Crystal & Case & Method & Remark & Result \\
\hline
Zr(NMe2)4 adsorbed on amorphous InGaZnO4 with 6.9 OH per nm² & coverage 0.86 per nm², intact & HSE06-D3//r²SCAN+rVV10 & not checked against measurements; one small patch, and a learned potential made the glass; the surface is metastable, as it has a lower form; at best metastable, as a reacted form is lower in r2SCAN+rVV10 & ΔE_ads (negative means binding) -2.69 eV \\
bare NiSi(010), in the setting Pnma, whose b is the shortest axis & O atom (bonded to C; O-C 1.16 Å) of intact adsorbed Co(CO)3(NO), coverage 0.89 per nm² & PBEsol ΔSCF on r²SCAN+rVV10 geometries & its lab check passed, but had no case like this; the thin slab distorts; the surface is metastable, as it has a lower form; partly dissociated, with a bond stretched by over 18%; a bond of the surface opens & O 1s core-level binding energy (CLBE, Fermi-level reference, aligned to one measured peak) 531.78 eV \\